DFT-r2SCAN run on Ba4SbAsBr2 (I-4m2) finished: hole mass (harmonic mean over directions) = 0.484 m_e, shear modulus (Hill average) = 15.66 GPa, Young's modulus (Hill average) = 39.10 GPa, elastic constant C11 = 70.91 GPa, elastic constant C12 = 9.85 GPa
SOGGA11-X run on C18F12 (C2/c) finished: calculated band gap = 4.8 eV